First-principles data

| formula | case | method | effective coordination number of Hf | mean bond length of Hf [Å] | effective coordination number of O | mean bond length of O [Å] | effective coordination number of F | mean bond length of F [Å] |
|---|---|---|---|---|---|---|---|---|
| antipolar orthorhombic (Pbca) HfO2 with N on 3.12% of the anion sites and F on 3.12% of the anion sites | variable-cell relaxation to zero stress, Hf$_{32}$O$_{60}$N$_2$F$_2$ supercell | r²SCAN+rVV10 | 6.8 | 2.136 | 3.5 | 2.133 | 2.9 | 2.238 |